We ran vdW-DF2 on a Cl dopant on a Se site in ordered ScSe0.8S0.2 (I4/m, #87) (1 of 12 replaced) and found that its density of electronic states g(E) within roughly 0.4 eV on either side of the Fermi level is 0.603 states/eV per atom. When a Cd dopant on a Zn site in Zn2AuMg3 (P4/mmm, #123) (1 of 8 replaced) is calculated with r²SCAN+rVV10 (remark: doubtful: it includes the strain energy of another functional's geometry), the ΔE_sub is 0.02 eV. When RhTeBr (C2/m) is calculated with r²SCAN+D3(BJ), the m_h* (harmonic average over directions) is 0.985 m_0. When the (11-20) surface of C40 TiSi2 (P6222) (8.6 Å film) is calculated with HSE06 hybrid DFT (remark: doubtful: it includes the strain energy of another functional's geometry), the E_surf is 1.99 J/m^2. When AlGa2P2Sb (Cm, #8) is calculated with HSE06 hybrid DFT, the mean atomic volume is 22.9 Å3/atom. We ran optB86b-vdW on a neutral Pb-on-S antisite (next to 6 Pb) in BaPb2S3 (P-3m1) (24-atom cell) (remark: doubtful: the moment doesn't fit the electron count, so bands are partly filled on this k-mesh) and found that its M_tot per cell is 1.744 μ_B and its maximum atom-resolved spin moment is 0.569 μ_B. When Cd substituting for Rh in WRh3 (P63/mmc) (1 in 18) is calculated with r2SCAN meta-GGA, the unit cell dimension a is 5.494 Å, the c-axis length is 4.372 Å, the mean distance between the dopant and its 12 nearest neighbours is 2.768 Å and the relative change in volume per atom is 1.520 %. When Y5NiPb3 (P63/mcm) is calculated with TASK, the density of electronic states g(E) within roughly 0.4 eV on either side of the Fermi level is 0.559 states/eV per atom. When a La dopant on an Y site in Ga2Zn6Y (P4/mmm, #123) (1 of 4 replaced) is calculated with DFT-LDA, the density of electronic states g(E) within roughly 0.4 eV on either side of the Fermi level is 0.244 states/eV per atom. When a film, in (10-10) orientation, of Ni5Mn (~7 Å slab cut parallel to {11-20} of the hexagonal parent structure, with Co occupying the outermost Ni sites) is calculated with r2SCAN meta-GGA, the magnetic moment is 1.58 μB per atom. When an Al dopant on a Si site in BaSiSe3 (C2/m, #12) (1 of 8 replaced) is calculated with PET-MAD-S 1.6 (machine-learned potential), the ΔE_sub is -0.70 eV. When Mg substituting for Ta in TaSi2 (P3212) (1 in 9) is calculated with HSE06 hybrid DFT (remark: doubtful: it includes the strain energy of another functional's geometry), the ΔE_sub is 3.02 eV. We ran r2SCAN meta-GGA on Ga3NPAs (Imm2, #44) and found that its mean atomic volume is 17.7 Å3/atom. When a Rh dopant on an Al site in MAX-phase AlTi2N (Rh doping level: 12.5%) is calculated with r2SCAN meta-GGA, the density of electronic states g(E) within roughly 0.4 eV on either side of the Fermi level is 0.432 states/eV per atom. When the (010) Cu2RbFrTe2 surface (Cm, #8) (4.3 Å slab) is calculated with HSE06 hybrid DFT, the E_vac − E_CBM is 2.14 eV. We ran rVV10 on an ultrathin sheet of V2Hf3S10 (C2/m, #12) (1 monolayer) and found that its density of electronic states g(E) within roughly 0.2 eV on either side of the Fermi level is 0.373 states/eV per atom, its spin polarization near the Fermi level is 90.89 % and its maximum atom-resolved spin moment is 0.968 μ_B.